Q: What does RPBE//rev-vdW-DF2 give for HI(a) + O(a) → OH(a) + I(a) on Cu(111) (remark: probably too high; no saddle, as the path falls straight to the products; the top lies below the separated reactants or products)?
A: The energy of the proposed path's top above the separately adsorbed reactants is -0.02 eV.